1. Ca1 F6 Ge1 (Fm-3m): r²SCAN electron density-of-states effective mass 0.68 m_e, effective density of states in the conduction band at room temperature 1.4e+19 cm^-3, energy difference between the first and second conduction bands 2.86 eV, effective hole mass 5.9 m_e, density-of-states mass md* for holes 22 m_e, effective density of states in the valence band at room temperature 2.6e+21 cm^-3
2. sulfuric acid monohydrate (P212121): r2SCAN+rVV10 electron density-of-states effective mass 0.52 m_e, effective density of states in the conduction band at room temperature 9.3e+18 cm^-3, energy difference between the first and second conduction bands 2.11 eV, effective hole mass 14 m_e, density-of-states mass md* for holes 18 m_e, effective density of states in the valence band at room temperature 1.9e+21 cm^-3
3. PrMn2O5 (Pbam): r2SCAN+U electron density-of-states effective mass 5.3 m_e, effective density of states in the conduction band at room temperature 3.1e+20 cm^-3, E(next same-spin CB) − E(lowest CB) 0.00 eV, effective hole mass 7.5 m_e, density-of-states mass md* for holes 7.4 m_e, effective density of states in the valence band at room temperature 5.1e+20 cm^-3
4. Al2 La3 O9 Ti1 (C2/m): r2SCAN+U electron density-of-states effective mass 0.64 m_e, effective density of states in the conduction band at room temperature 1.3e+19 cm^-3, E(next same-spin CB) − E(lowest CB) 0.03 eV, effective hole mass 10 m_e, density-of-states mass md* for holes 6.0 m_e, effective density of states in the valence band at room temperature 3.6e+20 cm^-3
5. Cs4 Mo4 O16 Th1 (P2/c): r²SCAN electron density-of-states effective mass 10 m_e, effective density of states in the conduction band at room temperature 7.9e+20 cm^-3, energy difference between the first and second conduction bands 0.00 eV, effective hole mass 18 m_e, density-of-states mass md* for holes 10 m_e, effective density of states in the valence band at room temperature 7.9e+20 cm^-3
6. Br2 Cl4 K2 Re1 (C2/m): r2SCAN+rVV10 electron density-of-states effective mass 3.5 m_e, effective density of states in the conduction band at room temperature 1.6e+20 cm^-3, E(next same-spin CB) − E(lowest CB) 0.04 eV, effective hole mass 2.2 m_e, density-of-states mass md* for holes 3.3 m_e, effective density of states in the valence band at room temperature 1.5e+20 cm^-3
7. Cl5 F1 Tl2 U1 (Cm): r2SCAN+rVV10 electron density-of-states effective mass 9.3 m_e, effective density of states in the conduction band at room temperature 7.1e+20 cm^-3, E(next same-spin CB) − E(lowest CB) 0.00 eV, energy separation to the opposite-spin conduction band minimum 0.65 eV, effective hole mass 29 m_e, density-of-states mass md* for holes 8.6 m_e
8. Am2GeMoO8 (I-4): r²SCAN electron density-of-states effective mass 1.4 m_e, effective density of states in the conduction band at room temperature 4.1e+19 cm^-3, E(next same-spin CB) − E(lowest CB) 0.32 eV, energy separation to the opposite-spin conduction band minimum 0.92 eV, effective hole mass 15 m_e, density-of-states mass md* for holes 9.6 m_e